Computed values

monoclinic HfO2(-111) hydroxylated to 2.3 bridged and 2.3 terminal OH groups/nm², N atom (in C12H30N4W; bonded to 2 C and W, and to Hf of the surface; N-C 1.47 to 1.48 Å, N-W 2.17 Å, N-surface Hf 2.47 Å) of reacted W(NtBu)2(NMe2)2 (turned into C12H31N4OW (with OH from the slab, on Hf and O)), coverage 0.57 × 10¹⁴ cm⁻²
functional: r²SCAN on r²SCAN+rVV10 geometries
remark: other products may be lower
Bader charge of N (ground state): -1.26 e
Bader charge of N (with the core hole, counting its charge): -1.19 e
adsorbate's gain of Bader electrons with the core hole (which overstates the charge transfer): 0.20

clean GaN(10-10), surface N atom (bonded to 3 Ga, and to Al of the adsorbate; 0.1 Å above the adsorbate-free surface's top heavy atom; one of 2 alike) beside reacted AlMe3 (split into CH3Al (on Ga and N) and 2 × CH3 (on Ga)), coverage 1.01 × 10¹⁴ cm⁻²
functional: r²SCAN on r²SCAN+rVV10 geometries
remark: other products may be lower
Bader charge of N (ground state): -1.84 e
Bader charge of N (with the core hole, counting its charge): -1.47 e